Sc2SiGeO7 in Cm, -0.75% biaxial strain in the (001) plane
functional: AK13
mean electronic relative permittivity: 3.365
long-wavelength refractive index (mean over directions): 1.835

Pb₃BeS₄ in No. 12
functional: r2SCAN meta-GGA
transverse speed of sound in a polycrystal: 1.666 km/s
elastic Debye temperature: 185.6 K

Ru₂DyP₂ in No. 139
functional: r2SCAN meta-GGA
net moment: 0.9 μB per atom

GaCdCuS₃ in No. 8
functional: r2SCAN meta-GGA
lowest optical phonon at the zone centre (negative if imaginary): 57.82 cm⁻¹

ScSeF in No. 12, with the lattice vectors of InSeF
functional: rVV10
remark: without LO-TO splitting
top optical phonon: 394 cm⁻¹

Ta2NbRu2Cu in P4mm
functional: r2SCAN meta-GGA
energy of formation: -0.2 eV per atom

ZnPd₂Pt in No. 47
functional: DFT (PBEsol)
volume: 14 Å³ per atom

V₂TiTaN₄ in No. 25
functional: r2SCAN meta-GGA
energy of formation: -1.4 eV per atom